## tetragonal Al4NiRh3 [P4/mmm], Ir atom occupying a Rh lattice site (IrRh) (14-fold site), 1 in 12
DFT-LDA results
remark: doubtful: it includes the strain energy of another functional's geometry
substitution energy: 0.2 eV

## monoclinic Hg2Ca3AsP3 [Cm]
DFT-LDA results
remark: doubtful: it includes the strain energy of another functional's geometry
enthalpy of formation: -0.8 eV per atom

## cubic InNaGe [F-43m], neutral In vacancy (VIn), 24-atom cell, from the pure elements
r²SCAN results
formation energy: 2.4 eV

## orthorhombic CdPb3S4 [Imm2], (100) surface, 8.1 Å film
HSE results
surface energy γ: 0.2 J/m2